DFT results

PW6B95-D3(BJ)//ωB97X-D3(BJ) run on addition channel of the gas-phase MoO₂Cl₂ + SiH₄ reaction leading to MoO(SiH₃)(OH)Cl₂ (remark: not checked against measurements) finished: H(TS) − H(separated reactants) at 298 K on the singlet (S = 0) surface = 168.5 kJ/mol
PW6B95-D3(BJ)//ωB97X-D3(BJ) run on gas-phase reaction TaI₅ + CH₃OH → Ta(CH₃O)I₄ + HI (remark: the same calculation in ωB97M-V missed its lab check on activation energies) finished: H(TS) − H(separated reactants) at 298 K on the singlet (S = 0) surface = -3.5 kJ/mol
r²SCAN-D4//ωB97X-D3(BJ) run on vapor-phase conversion of Pt(CH₃)₂(CO)₂ into PtH(SiH₃)(CH₃)₂(CO)₂ via SiH₄ oxidative addition (remark: the same calculation in ωB97M-V missed its lab check on activation energies) finished: H(TS) − H(separated reactants) at 298 K on the singlet (S = 0) surface = 78.7 kJ/mol
PW6B95-D3(BJ)//ωB97X-D3(BJ) run on gas-phase reaction ScCl₃ + HCOOH → Sc(HCOO)Cl₂ + HCl (remark: the same calculation in ωB97M-V missed its lab check on activation energies; the saddle lies below the separated products) finished: H(TS) − H(separated reactants) at 298 K on the singlet (S = 0) surface = -64.8 kJ/mol
PW6B95-D3(BJ)//ωB97X-D3(BJ) run on gas-phase reaction Ru(dmbd)(CO)2 + cyclo[NHSiH2NHSiH2] → RuH(cyclo[NSiH2NHSiH2])(dmbd)(CO)2, second reactant: a molecular model of a silazane ring of two Si; surface modeled: silicon nitride; dmbd: 2,3-dimethylbutadiene (remark: not checked against measurements; a structure keeps a stray imaginary mode; part of the path wasn't followed, so the barrier may be higher) finished: H(TS) − H(separated reactants) at 298 K on the singlet (S = 0) surface = 68.2 kJ/mol
CCSD(T)//ωB97X-D3(BJ) (ωB97X-V for some structures) run on vapor-phase conversion of Ru(C₆H₆) into RuH(C₆H₆)(OH) via H₂O oxidative addition (remark: the same calculation in ωB97M-V missed its lab check on activation energies; its basis overbinds saddles with such heavy atoms, so the barrier is probably too low) finished: activation enthalpy at 298 K relative to the separated reactants on the triplet surface = 31.0 kJ/mol
PBE0-D3(BJ)//ωB97X-D3(BJ) run on addition channel of the gas-phase MoO₂I₂ + CH₃OH reaction leading to MoO(CH₃O)(OH)I₂ (remark: not checked against measurements) finished: H(TS) − H(separated reactants) at 298 K on the singlet (S = 0) surface = 59.8 kJ/mol
r²SCAN-D4//PBE0-D3(BJ) run on gas-phase reaction ZnMe(NEt2) → ZnMe(NHEt) + C2H4 (remark: not checked against measurements) finished: single-step enthalpy barrier at 298 K = 256.1 kJ/mol
PBE0-D3(BJ)//ωB97X-D3(BJ) run on gas-phase silylation Ru(C2H5)Cp(CO)2 + SiHCl3 → Ru(SiCl3)Cp(CO)2 + C2H6 (remark: not checked against measurements; part of the path wasn't followed, so the barrier may be higher) finished: H(TS) − H(separated reactants) at 298 K on the singlet (S = 0) surface = 136.9 kJ/mol
PBE0-D3(BJ) run on the gas-phase reaction SeH(SMe) → Se + MeSH (remark: not checked against measurements; the saddle lies below the separated products; the products need a change of spin) finished: single-step enthalpy barrier at 298 K = 135.9 kJ/mol, ΔS^‡ for one step at 298 K, 1 bar = -4 J/(mol K)
CCSD(T)//PBE0-D3(BJ) run on gas-phase reaction SiH4 + H2O → SiH3(OH) + H2 (remark: not checked against measurements; the barrier from the reactants' complex may be much higher) finished: ΔH‡ (298 K), one step, relative to separated reactants = 164.4 kJ/mol
PW6B95-D3(BJ)//ωB97X-D3(BJ) run on oxidative addition of SiH₂Cl₂ to Ir(acac)(CO)₂ to form Ir(SiH₂Cl)(acac)Cl(CO)₂ in the gas phase, acac: acetylacetonate (remark: the same calculation in ωB97M-V missed its lab check on activation energies; part of the path wasn't followed, so the barrier may be higher) finished: H(TS) − H(separated reactants) at 298 K on the singlet (S = 0) surface = 76.4 kJ/mol
PBE0-D3(BJ)//ωB97X-D3(BJ) run on gas-phase ligand-exchange reaction WOF₄ + SiH₂Cl₂ → WOClF₃ + SiH₂ClF (remark: not checked against measurements; part of the path wasn't followed, so the barrier may be higher) finished: H(TS) − H(separated reactants) at 298 K on the singlet (S = 0) surface = 50.9 kJ/mol
rev-vdW-DF2//PBE0-D3(BJ) run on gas-phase reaction Al(CH3CH(CH3)O)(N(CH3)2)2 → Al(CH3CH(CH2)O)(N(CH3)2) + HN(CH3)2 (remark: the same calculation in ωB97M-V missed its lab check on main-group barriers; the saddle lies below the separated products) finished: single-step activation enthalpy at 298 K = 142.0 kJ/mol
PW6B95-D3(BJ)//ωB97X-D3(BJ) run on the gas-phase oxidative addition Ru(CO)3 + N2H4 → Ru(NH2)2(CO)3 (remark: the same calculation in ωB97M-V missed its lab check on activation energies; spin-contaminated; a lower saddle may exist) finished: H(TS) − H(separated reactants) at 298 K on the singlet (S = 0) surface = -8.7 kJ/mol
PBE0-D3(BJ)//ωB97X-D3(BJ) run on gas-phase reaction RuO4 + Si(CH3)(OSiH3)3 → RuO3(OSi(OSiH3)3)(CH3), second reactant: a molecular model of a methyl; surface modeled: a low-k organosilicate (remark: not checked against measurements; spin-contaminated) finished: H(TS) − H(separated reactants) at 298 K on the singlet (S = 0) surface = 226.4 kJ/mol
CCSD(T)//ωB97X-D3(BJ) run on the gas-phase oxidative addition RhCl(PF3) + N2H4 → Rh(NH2)2Cl(PF3) (remark: the same calculation in ωB97M-V missed its lab check on activation energies; its basis overbinds saddles with such heavy atoms, so the barrier is probably too low) finished: activation enthalpy at 298 K relative to the separated reactants on the triplet surface = 37.9 kJ/mol
PBE0-D3(BJ) run on the gas-phase reaction Zr(NMe2)4 + HF → ZrF(NMe2)3 + HNMe2 (remark: not checked against measurements; the reactants first form a complex; the barrier from the reactants' complex may be much higher) finished: ΔH‡ (298 K), one step, relative to separated reactants = -55.0 kJ/mol, activation entropy ΔS‡ at 298 K and 1 bar, elementary step, referenced to the isolated reactants = -152 J/(mol K)
PBE0-D3(BJ) run on gas-phase reaction TaCl4(OiPr) → TaHCl4 + Me2CO (remark: not checked against measurements; the saddle lies below the separated products; a structure keeps a stray imaginary mode) finished: single-step enthalpy barrier at 298 K = 164.1 kJ/mol, ΔS^‡ for one step at 298 K, 1 bar = -8 J/(mol K)
PBE0-D3(BJ) run on gas-phase reaction BiH3 + NH3 → BiH2(NH2) + H2 (remark: not checked against measurements; the barrier from the reactants' complex may be much higher) finished: ΔH‡ (298 K), one step, relative to separated reactants = 160.8 kJ/mol, activation entropy ΔS‡ at 298 K and 1 bar, elementary step, referenced to the isolated reactants = -130 J/(mol K)
PBE0-D3(BJ) run on the gas-phase reaction Al(C2H5)Cl2 → AlHCl2 + C2H4 (remark: the same calculation in ωB97M-V missed its lab check on main-group barriers) finished: single-step activation enthalpy at 298 K = 148.1 kJ/mol, activation entropy ΔS‡ at 298 K, 1 bar, one step = -20 J/(mol K)
PBE0-D3(BJ) run on the gas-phase reaction HfCp(NMe2)3 + H2O → HfCp(NMe2)2(OH) + HNMe2 (remark: not checked against measurements; the reactants first form a complex; the barrier from the reactants' complex may be much higher) finished: ΔH‡ (298 K), one step, relative to separated reactants = -11.3 kJ/mol, activation entropy ΔS‡ at 298 K and 1 bar, elementary step, referenced to the isolated reactants = -175 J/(mol K)
r²SCAN-D4//PBE0-D3(BJ) run on the gas-phase reaction HiPr-amd → CH3CH(CH3)NHC(CH3)NH + CH3CHCH2, HiPr-amd: N,N'-diisopropylacetamidine (remark: the same calculation in ωB97M-V missed its lab check on main-group barriers) finished: single-step activation enthalpy at 298 K = 248.4 kJ/mol
r²SCAN-D4//PBE0-D3(BJ) run on the gas-phase reaction Ir(MeCp)(cod) → IrH(cod) + cyclo[C(CH2)CHCHCHCH], cod: 1,5-cyclooctadiene (remark: the same calculation in ωB97M-V missed its lab check on main-group barriers; the saddle lies below the separated products) finished: single-step activation enthalpy at 298 K = 295.9 kJ/mol